Calculated properties

DFT-r2SCAN predicts that the bound Br–vacancy pair, with the vacancy on the Si site, in VSi₂ (vanadium disilicide) [#180] (remark: not checked against measurements; the lowest interstitial has a host atom off its site, which may take a high barrier to reach; in the undisturbed crystal it would dissolve less, bind to vacancies much more strongly and perhaps move faster) has a log10 of the vacancy concentration per host atom required to trap 50% of the Br at 100 °C of -90.5, a log10 of the vacancy concentration per host atom required to trap 50% of the Br at 400 °C of -50.1 and a log10 of the vacancy concentration per host atom required to trap 50% of the Br at 800 °C of -31.3.
r²SCAN+rVV10 on rescaled r²SCAN geometries gives the bound Br–vacancy pair, with the vacancy on the Al site, in CoAl (cobalt aluminide) [#221] (remark: not checked against measurements; run without spin, though r2SCAN would give the crystal moments; the small cell strains the interstitial, raising its energy) a log10 of the vacancy concentration per host atom required to trap 50% of the Br at 100 °C of -105.4, a log10 of the vacancy concentration per host atom required to trap 50% of the Br at 400 °C of -58.7 and a log10 of the vacancy concentration per host atom required to trap 50% of the Br at 800 °C of -37.1.